When Rh on W's site in WO3 in P21/c is calculated with HSE (remark: less sure for a partly filled d or f shell; a charge may not be stable; the host's gap is unsure), the (2-/-) charge transition level above the VBM is 1.74 eV, the (2-/-) charge transition level below the CBM is 1.43 eV, the (3-/2-) charge transition level above the VBM is 1.79 eV and the (3-/2-) charge transition level below the CBM is 1.37 eV.
When the band of the C-C stretch of C bonded to three C and Ru (mixed with the antisymmetric deformation of CH3 bonded to C; one mode per cell) at the reacting site after the step Ru(dmbd)(CO)3 → Ru(dmbd)(CO)2* + CO* (dmbd = 2,3-dimethylbutadiene) on W(110) (clean) (computational cell 1.1 nm² in area) is calculated with rev-vdW-DF2 (remark: the product may have lower forms), the mean length of the bonds involved in the stretch is 1.440 Å.
When the band of the Si-O stretch of OH bonded to In and Si (one mode per cell) at the reacting site after the step In-O-H* + HfCl4 → In-O-HfCl3* + HCl (earlier: InMe3 binds at O-H and loses Me as CH4, then H2O replaces the grafted group's Me with OH, releasing CH4 (twice)) on SiO₂(101) (α-cristobalite, 4.9 single silanols/nm²) (computational cell 1.6 nm² in area) is calculated with GGA-PBEsol (remark: not checked against measurements; another conformer than in r2SCAN+rVV10; the product may have lower forms; rough, from few k-points), the in-plane IR intensity per cell (x + y) is 230 km/mol.
We ran r²SCAN on V_O+F near the interface of Al₂O₃ and Ga-terminated GaAs(001) (0.1 Å into the amorphous Al2O3 from interface 1, the upper cation-terminated (001) face of GaAs against Al2O3) (remark: one site in one model; a metastable level in HSE06; the same calculation in HSE06 missed its lab check) and found that its ε(0/-1) − E_VBM, GaAs is 0.26 eV.
We ran HSE on monoclinic P21/c HfO₂ co-doped with Y (6.25%) and V (6.25%) on the cation sublattice (relaxed lattice parameters and positions (zero stress), one Hf₂₈Y₂V₂O₆₄ SQS, no configurational averaging) (remark: not checked against measurements) and found that its average ion-clamped dielectric constant ε_∞ is 4.37.
We ran PW6B95-D3(BJ)//ωB97X-D3(BJ) on the gas-phase protolysis ReCl5 + HI → ReCl4I + HCl (remark: the same calculation in ωB97M-V missed its lab check on transition metals' reaction enthalpies; strong spin-orbit coupling is left out) and found that its enthalpy of reaction at 298 K is -19.3 kJ mol⁻¹.
When the etch step (*Ge)(*Si)GeF2 + F2(g) → (*Ge)GeF3 + *SiF (F2 breaking the Ge-Si back bond; once the site has reacted with 1 F2) on F-terminated Si₀.₅Ge₀.₅(100)-(2×1) with one F per dimer atom (reacting Ge with initial Ge–F 1.72, 1.78 Å, Ge–Si 2.40 Å and Ge–Ge 2.43 Å, 2.40 Å bond cleaved, 1.22 nm² supercell) is calculated with rev-vdW-DF2//r2SCAN+rVV10 (remark: not checked against measurements; one random arrangement of the alloy), the energy change on forming the product from the separated reactants at the most favourable site identified is -6.43 eV.
We ran ωB97M-V/SMD//B3LYP-D4 on Ge-Ge bond breaking by HF in aqueous germanium etching (cluster model GeH₂(GeH₃)-GeH₃) (direct reaction in 1 M etchant without forming an adduct, 6 extra explicit solvent waters) (remark: this method missed its lab check) and found that its G_rel of the reactant complex (RC) at 25 °C, with the infinitely separated reactants set to zero is 21.9 kJ mol⁻¹, its ΔG_TS (relative to separated reactants, Ge-F formation, Ge-Ge cleavage, H transfer, T = 25 °C) is 154.5 kJ mol⁻¹ and its ΔG_PC relative to isolated reactants (T = 25 °C) is 36.9 kJ mol⁻¹.
When the surface step Ni(PF₃)₄(ads) → Ni(PF₃)₃(ads) + PF₃(ads) on Ni/Si-terminated NiSi(111) with a preadsorbed H coverage of 2.6 nm⁻² (slab area 1.54 × 10⁻¹⁴ cm² per cell) is calculated with optB88-vdW//rev-vdW-DF2 (remark: the same calculation in rev-vdW-DF2 missed its lab check on clean surfaces' barriers), the intrinsic activation energy of the surface step, from the adsorbed reactant is 1.13 eV and the energy of the activated complex relative to the reactant in the gas phase is 0.40 eV.
When an O atom (bonded to 3 In; 3.61 Å from the defect) at an O vacancy with one H 2.5 Å away (charge -1; as H on metal; the missing O was bonded to 3 In; the metals nearest to the vacant site are In at 1.7 Å, In at 2.0 Å, In at 2.5 Å, In at 3.3 Å and In at 4.0 Å) in In₂O₃ in the amorphous state is calculated with r²SCAN (remark: not checked against measurements; a learned potential made the glass; it may ionize in a larger cell; metals trap two of the electrons, and in HSE06 such forms are almost never as stable as charge +1; without the cell's charged background, about 0.2 eV higher per unit of positive charge; with the core hole its sign may differ), the ΔE_B(O 1s, initial state) with respect to the pristine-film O average is -0.24 eV and the initial-state oxygen 1s core-electron binding energy minus that of the same atom without the defect is -0.19 eV.
We ran LDA on PBEsol geometries on F randomly substituted for Si in nickel silicide NiSi₂ in Fm-3m, #225 (9% of Si sites, equivalent to 5.8 per 100 total lattice sites) (remark: many defects may have changed form on relaxing; not fully relaxed) and found that its Fermi-level DOS per atom is 0.26 states/(eV atom).
We ran HSE on a Si vacancy near the interface of SiO2 on 4H-SiC(1-100) (1.0 Å into the 4H-SiC from interface 1, at a site bonded to 3 C + 1 O, Fermi level at the VBM of 4H-SiC, against Si) (remark: one site in one model; includes a wider rearrangement of the stack; its rebonding leaves an atom further out short of a bond; not converged with the cell's size; not checked against measurements) and found that its defect formation energy E_f for q = -2 is 11.73 eV and its defect formation energy E_f for q = -3 is 15.51 eV.
We ran PBEsol ΔSCF on r2SCAN+rVV10 geometries on a Cl atom (in BCl; bonded to B) of reacted BCl3 (split into BCl (on Ta) and 2 × Cl (on Ta)) on Ta(110) (clean surface) (surface coverage 0.81 nm⁻²) (remark: its lab check passed, but had no case like this; other products may be lower) and found that its E_B(Cl 2p3/2) (E_F = 0, calibrated to one experimental line) is 198.56 eV.
We ran rev-vdW-DF2 on r2SCAN+rVV10 geometries on one H2 molecule in amorphous LaAlO3 (at one cell's bottleneck, centred 1.73 Å from the nearest atom of the undisturbed glass, closest contact H to O 1.53 Å) (remark: not checked against measurements; a learned potential made the glass; bonds of the glass change; for the intact gas, which may also react with the glass; the gas reacts beyond the saddle) and found that its activation energy of permeability (peak of the lowest-barrier path across the glass, gas-phase reference) is 1.39 eV and its bottleneck energy of the easiest diffusion path through the glass, relative to the most stable site is 1.23 eV.
We ran r²SCAN on Bi diffusion by exchange with a vacancy in molybdenum nitride MoN in Pnma, #62 (substituting for Mo, with an Mo vacancy partner, cell setting b < c < a) (remark: not checked against measurements; the perfect host can distort, which makes this less sure; a structure wasn't relaxed in its final electronic state; activation energies built on it missed their lab check) and found that its migration barrier E_m (∥ [010]) is 3.09 eV, its upper bound on the barrier to 3D long-range migration, E_m is 3.89 eV and its peak energy of the highest impurity–vacancy exchange step, measured from the most strongly bound impurity–vacancy pair is 0.45 eV.
When an In atom (bonded to 6 O; 3.67 Å from the defect) at an O vacancy (charge +2; the missing O was bonded to 2 In and 2 Zn; nearest metals Zn at 2.1 Å, In at 2.3 Å, Zn at 2.5 Å, In at 3.0 Å and In at 3.6 Å) in In-Zn-O in the amorphous phase (In:Zn at. ratio 1:1) is calculated with HSE06 on r2SCAN geometries (remark: such values missed their lab check, which had only other elements; a learned potential made the glass; includes a lasting rearrangement of the glass), the nuclear quadrupole interaction constant C_Q(¹¹⁵In) is -81 MHz.
We ran transition-state theory on RPBE with PBEsol's prefactor on the isolated Au adatom on Zr(0001) at an A step (square microfacet) (remark: the same calculation in r2SCAN+rVV10 missed its lab check on barriers; the program warned about an electronic state; the slab's magnetism may be an artefact; only a scale, as the barrier is under 3 kT) and found that its k_terrace per path for hopping (T = 400 °C) is 7.6e+10 s⁻¹.
When a Cl atom (bonded to 2 Ga of the surface; one of 2 alike) of reacted Si2Cl6 (split into Cl4Si2 (on O) and 2 × Cl (on Ga)) on bare (010)-oriented β-Ga₂O₃ surface (surface coverage 0.73 nm⁻²) is calculated with PBEsol ΔSCF on r2SCAN+rVV10 geometries (remark: its lab check passed, but had no case like this; the surface is metastable, as it has a lower form; other products may be lower), the Cl 2p3/2 BE (vs. E_vac of the adsorbate-free surface, one-point calibration to experiment) is 205.26 eV.
We ran r2SCAN ΔSCF on r2SCAN+rVV10 geometries on a C atom (bonded to H, O and 2 C) of intact adsorbed iPrOH on bare anatase TiO2(101) (coverage 0.86 per nm²) (remark: not checked against measurements) and found that its core-level C 1s binding-energy shift relative to C bonded to H, O and 2 C in gaseous iPrOH is -0.15 eV, its initial-state part of the C 1s shift (relative to C bonded to H, O and 2 C in gaseous iPrOH) is 1.13 eV and its final-state (screening) part of the C 1s shift (relative to C bonded to H, O and 2 C in gaseous iPrOH) is -1.28 eV.
When the reaction MoO2Br2(g) + 3/2 Si2Cl6(g) + 13/2 H2(g) → MoSi2(s) + SiBr2(g) + 9 HCl(g) + 2 H2O(g) is calculated with r2SCAN+rVV10//rev-vdW-DF2 (remark: this method missed its lab check, putting depositions too far uphill), the electronic reaction energy ΔE_r is 6.06 eV, the thermodynamic driving force as ΔG of reaction at 200 °C, each gas at 1 bar is 3.98 eV, the thermodynamic driving force as ΔG of reaction at 300 °C, each gas at 1 bar is 3.49 eV and the thermodynamic driving force as ΔG of reaction at 400 °C, each gas at 1 bar is 3.01 eV.
We ran r2SCAN+rVV10 on a surface Hf atom (bonded to 5 O, and to 2 F of the adsorbate; 0.8 Å below the adsorbate-free surface's top heavy atom) beside intact adsorbed WF6 on bare monoclinic HfO2(001) (coverage 0.95 per nm²) (remark: the surface is metastable, as it has a lower form; at best metastable, as a reacted form is lower; a bond of the surface opens) and found that its minimum Hf–O bond length is 1.92 Å, its largest bond length d(Hf–O) is 2.44 Å, its shortest Hf–F_ads bond distance is 2.13 Å and its length of the longest hafnium–fluorine bond to the adsorbed species is 2.36 Å.
When magnesium interstitial in amorphous TaC (initial guess: largest voids, structure relaxed, mean across sites) is calculated with RPBE on r2SCAN geometries (remark: the same calculation in r2SCAN missed its lab check; a learned potential made the glass; an estimate, as the glass settled further at some sites; the glass settled further at some sites; other atoms move most in some hops; single hops understate the barrier to diffusion), the transition-state solution energy for the easiest hop, relative to bulk magnesium is 1.46 eV.
When the etch step *AlF + *N + HF(g) + H2O(g) → *AlF-F + *N-H + H2O(g), where F is shared with Al (HF splitting its H-F bond over AlF and N, with H2O as the proton's relay) on F/H-terminated AlN(10-10) (one F per surface Al, one H per surface N) (simulation box with 0.93 nm² in-plane area) is calculated with r2SCAN+rVV10, the zero-point energy correction to the barrier relative to the adsorbed reactant is -0.06 eV, the zero-point correction to the barrier measured from the separated reactants is 0.12 eV, the ZPE correction to the coadsorption energy of both molecules before reaction is 0.18 eV and the ZPVE term in ΔE_r (sep. reactants → sep. products) is 0.08 eV.
We ran r2SCAN+rVV10 on the band of the rock of CH3 bonded to N (mixed with the N-C stretch of CH2 bonded to C and N; N-C stretch of CH3 bonded to N; the 2nd highest in wavenumber of 3 such; 6 modes per cell) at the reacting site after the step Hf(NEtMe)4 → Hf(NEtMe)3* + NEtMe* on bare β-Si3N4(0001) (1.5 nm² cell) (remark: the product may have lower forms) and found that its relative weight of the specified vibration in the band is 52 %.